Q: What does PET-OMat-S+D3(BJ) (machine-learned potential) give for MgCdPb2P4 (I-4)?
A: The volume is 26.4 Å³ per atom.

Task: estimate the DFT-PBEsol result for Ti<sub>3</sub>NbAl<sub>4</sub> (C2).
Answer: volume 16.1 Å³ per atom

Task: estimate the DFT-PBEsol result for V4SiSnC2 (P-6m2) (on the lattice of V4GaSnC2) (remark: without LO-TO splitting).
Answer: top optical phonon 679 cm⁻¹

Task: estimate the DFT-r2SCAN result for V3MoO6 (R3) (remark: doubtful).
Answer: lowest optical phonon at the zone centre (negative if imaginary) -209.6 cm⁻¹